- RuCo2, (100) thin film, film thickness ca. 9 Å, Miller–Bravais indices {10-12} in the hexagonal parent, Ir substitution at the outermost Co positions: LDA density of states within about 0.2 eV of the Fermi level 1.508 states/eV per atom, spin polarisation near the Fermi level -9.29 %, largest spin moment on one atom 1.344 μB